Calculated properties

At the vdW-DF3-opt2 level, a Ca5Pb3(10-11) slab (P6_3/mcm, #193) (13.0 Å slab) (remark: doubtful: it includes the strain energy of another functional's geometry) shows a surface formation energy of 0.68 J/m². At the v2-sregTM level, a Mg2PtPd3(100) slab (Cmmm, #65) (6.0 Å slab) shows a density of states within about 0.2 eV of the Fermi energy of 0.654 states/eV per atom. According to r²SCAN, a neutral Te interstitial in CdHg2ZnTe4 (P-4m2) (32-atom cell, from the pure elements) has a defect formation energy of 1.65 eV. According to GGA-PBEsol, the (110) surface of Fe2PtPd (P4/mmm) (7.6 Å film) has a work function of 4.89 eV. At the GGA-PBEsol level, AuSnBi (F-43m, #216) (remark: without LO-TO splitting) shows a highest optical phonon frequency at Γ of 95 cm⁻¹. According to r²SCAN, the Br(S) defect (site 1 of 2) in Sn4AsSeS2 (P2/m, #10) (1 out of 8) (remark: doubtful: the cells may differ in a second way, such as a distortion that only some of them made, so their differences needn't come from the stated change) has an a-axis length of 7.226 Å, a cell length b of 4.181 Å, a length of lattice vector c of 7.235 Å and a change in cell volume per atom of 3.560 %. According to r²SCAN, a neutral P-on-Sb antisite (site 2 of 3) in In8P5Sb3 (Pm) (32-atom cell) has an average nearest-neighbor outward relaxation at the defect site of -0.183 Å and a largest host-atom relaxation distance of 0.209 Å. According to r2SCAN-L, AuSn4Sb3 (Pmn21) has a density of states within about 0.4 eV of the Fermi energy of 0.176 states/eV per atom. At the r²SCAN level, Mg2Zn3CdSe4Te2 (Cm) shows a crystallographic density Dx of 4.793 g/cm³, a mean nearest-neighbour distance of 2.536 Å, an a-axis length of 22.01 Å, a cell length b of 4.216 Å, a length of lattice vector c of 6.930 Å and a lattice angle β of the conventional cell of 90.30 deg. At the GGA-PBEsol level, Bi substituting for Sb in MgPd2Sb (Fm-3m) (1 in 8) shows a density of states within about 0.4 eV of the Fermi energy of 0.323 states/eV per atom. According to r2SCAN+rVV10, Zr4FeNi (I422, #97) has a density of states within about 0.4 eV of the Fermi energy of 1.038 states/eV per atom. According to HSE12, La substituting for Y in Y2CuSe (R-3m) (1 in 14) has a density of states within about 0.4 eV of the Fermi energy of 0.535 states/eV per atom. According to HISS, a Mg2AgGaSe4(100) slab (I-42m, #121) (8.9 Å slab) has an E_vac − E_VBM of 6.79 eV. According to GGA-PBEsol, MgPd7Sb2As2 (C2/m) (remark: doubtful: it relaxed to a cell whose proportions differ from the given one's by over 8%) has a C33 of 182.1 GPa, a C44 of 23.66 GPa, a Hill-averaged Poisson ratio of 0.362, a longitudinal acoustic velocity (polycrystalline average) of 4.315 km/s, a polycrystalline transverse sound velocity of 2.004 km/s and a θD from elastic constants of 253.4 K. At the SevenNet-0 (machine-learned potential) level, a Nb2V3Mo2(10-11) slab (R-3m, #166) (3.7 Å slab) shows a surface formation energy of 2.80 J/m². According to r2SCAN+rVV10, a neutral Sc-on-Al antisite in ScMnAl (Imma) (36-atom cell) has a density of states within about 0.4 eV of the Fermi energy of 0.922 states/eV per atom, a spin polarization near EF of -39.18 %, a total spin magnetic moment of the cell of 28.1 μ_B and a maximum atom-resolved spin moment of 2.998 μ_B. At the PET-OMAD-S (machine-learned potential) level, the Zr(Ir) defect in NbIr (P4/mmm, #123) (1 out of 16) shows a substitution energy E_sub of 1.55 eV. According to r²SCAN, Mg4NiO5 (C2/m) has a formation enthalpy of -2.61 eV per atom. According to r2SCAN+SOC, the Sb(Si) defect (site 1 of 5) in CoNi4Si10 (C2/m, #12) (1 out of 30) (remark: doubtful: it includes the strain energy of another functional's geometry) has a substitution energy E_sub of 2.19 eV. At the r²SCAN level, Ca2C2At (C2/c, #15) shows a formation enthalpy of -0.74 eV per atom. At the DFT-LDA level, a RbCoBiCl6(11-20) slab (P312, #149) (10.0 Å slab) shows a magnetic moment of 0.33 μB/atom. At the HSE03 level, the (100) surface of YbFe4Ge2 (P42/mnm) (7.1 Å film) shows a density of states within about 0.2 eV of the Fermi energy of 0.415 states/eV per atom, a spin polarization near EF of -14.16 % and a maximum atom-resolved spin moment of 2.856 μ_B. According to HSE, an Y3PTe2(10-10) slab (P-3m1, #164) (14.3 Å slab) (remark: doubtful: it includes the strain energy of another functional's geometry) has a surface formation energy of 1.05 J/m². At the SevenNet-l3i5 (machine-learned potential) level, the neutral Ti(La) defect (site 2 of 3) in La3Ti4O12 (Amm2, #38) (38-atom host supercell, chemical potentials taken from the elemental phases) shows a defect formation energy of 3.59 eV. According to GGA-PBEsol, a vanadium-for-Ta substitution in HfTaC2 (R-3m, #166) (1 out of 7) has a density of states within about 0.4 eV of the Fermi energy of 0.300 states/eV per atom. At the r²SCAN level, a K2AuCoO4(010) slab (Amm2, #38) (11.1 Å slab) shows a maximum atom-resolved spin moment of 1.631 μ_B. According to r2SCAN+SOC, a ZnSnSbBi(11-20) slab (R3m, #160) (6.8 Å slab) (remark: doubtful: it includes the strain energy of another functional's geometry) has a surface formation energy of 0.42 J/m². At the r²SCAN level, the Fe(Ti) defect in baddeleyite titanium dioxide (1 out of 16) shows a substitution energy E_sub of 6.58 eV. According to HSE06+D3(BJ), the neutral S(i) defect in Hf3PtS4Te4 (P2/m, #10) (24 atoms/cell) has a density of states within about 0.4 eV of the Fermi energy of 0.180 states/eV per atom. At the r²SCAN level, a BiTeS(010) slab (C2/m, #12) (8.5 Å slab) (remark: doubtful) shows a work function of 4.55 eV. According to DFT-LDA, a 2D slab of ZrTiSe2Te2 (Pm, #6) (N = 2 layers) has a density of states within about 0.2 eV of the Fermi energy of 0.289 states/eV per atom. According to r²SCAN, a Zr2TiN(11-20) slab (P6_3/mmc, #194) (7.9 Å slab) has a calculated bandgap of 0.00 eV.